DFT results

- −1% strained surface of H₂N–Si–NH–Si–OCH₃ dimers: GGA-PBE strain and crowding energy 0.16 eV per dimer, ionisation energy 3.47 eV
- surface of H₂N–Si–Si(NH)–Cl dimers strained by +1.5%: GGA-PBE strain and crowding energy 0.94 eV per dimer, ionisation energy 4.67 eV
- Cl–Si–O–Si(NH)(O)–F dimer structure under +2% strain: GGA-PBE strain and crowding energy 0.40 eV per dimer, ionisation energy 5.75 eV
- H₃C–Si–Si(O)(O)–OH dimer-terminated surface: GGA-PBE strain and crowding energy 0.58 eV per dimer, ionisation energy 4.21 eV
- H₂N–Si(CH₂)–O–Si–F surface dimer under +0.5% strain: GGA-PBE strain and crowding energy 0.89 eV per dimer, ionisation energy 4.48 eV
- dimerized surface of H₂P–Si–Si–F units strained by +0.5%: GGA-PBE strain and crowding energy 0.05 eV per dimer, ionisation energy 5.27 eV
- Br–Si–Si–NH2 dimers at +2% strain: GGA-PBE strain and crowding energy -0.03 eV per dimer, ionisation energy 4.64 eV
- surface of HO–Si–Si(O)–Cl dimers strained by +1.5%: GGA-PBE strain and crowding energy 0.89 eV per dimer
- HO–Si(NH)–O–Si–NH₂ dimer configuration under an applied strain of −1%: GGA-PBE strain and crowding energy 0.63 eV per dimer, ionisation energy 3.79 eV
- HO–Si–Si(O)–NH₂ dimer structure (applied strain: +1%): GGA-PBE strain and crowding energy 0.75 eV per dimer
- F–Si(O)–NH–Si–H surface dimer: GGA-PBE strain and crowding energy 0.58 eV per dimer
- Cl–Si(O)–NH–Si–CH₃ dimers under +1% strain: GGA-PBE strain and crowding energy 0.87 eV per dimer